DFT (r2SCAN) gives a sheet of NbS2 (remark: without LO-TO splitting) a top optical phonon of 402 cm⁻¹.